NaEuAs₂O₇ in C2 | r²SCAN | electron mass (at 24° from [101]) 9.2 m_e | electron mass (along b) 11 m_e
Y₂MnHfO₆ in P2₁/c | r2SCAN+U | electron mass (at 15° from a) 1.6 m_e | electron mass (at 15° from the normal to the ab plane) 8.3 m_e | electron mass (along b) 33 m_e
K₄BiF in Cmcm | r2SCAN+rVV10 | electron mass (along c) 0.17 m_e | electron mass (along b) 0.17 m_e | electron mass (along a) 0.18 m_e
C15H15IN2O4 in Cc | r2SCAN+rVV10 | electron mass (at 12° from the normal to the bc plane) 13 m_e
Gd₆NiCl₁₀ in P-1 | r2SCAN+rVV10 | electron mass (at 22° from a) 1.0 m_e | electron mass (at 15° from [101]) 1.3 m_e | electron mass (at 12° from the normal to the ac plane) 2.7 m_e
C17H11N3 in P-1 | r2SCAN+rVV10 | electron mass (at 15° from the normal to the bc plane) 4.5 m_e | electron mass (at 7° from [011]) 5.0 m_e | electron mass (at 18° from [01−1]) 7.2 m_e
C₈H₆N₂O₄ in C222₁ | r2SCAN+rVV10 | electron mass (along a) 3.6 m_e | electron mass (along b) 35 m_e
C₁₇H₁₅BrN₂O₂ in P-1 | r2SCAN+rVV10 | electron mass (at 12° from c) 11 m_e | electron mass (at 13° from the normal to the bc plane) 42 m_e